DFT results

single Ga adatom on free-standing monolayer h-BN containing a B monovacancy with its 3 edge atoms substituted by O, at the saddle point for penetration through the sheet by r²SCAN+rVV10 → atom–sheet distance, measured from the sheet's mid-plane 0.12 angstrom, Ga Bader charge 0.98 e, Hirshfeld magnetic moment of Ga 0.37 μ_B, total magnetisation 1 μ_B, shortest Ga-O distance 1.92 angstrom, shortest Ga-B distance 1.94 angstrom
C11b MoSi2(110) / C54 TiSi2(001) junction, listed from the bottom up, strained by up to 2.8%, close-packed rows parallel, with a the shortest axis and c the longest by PBEsol + Landauer transport (remark: the same calculation in r2SCAN missed its lab check on sharp joins of pure metals; an idealized interface; sensitive to the cell, as the crystal has few channels) → area-normalized resistance 9.85 fΩ m², ⟨R⟩ for electrons incident from the bottom MoSi2 45.0 %, average electron reflection probability on incidence from the upper TiSi2 87.8 %, Landauer conductance per unit area 0.06745 ×10¹⁵ S/m²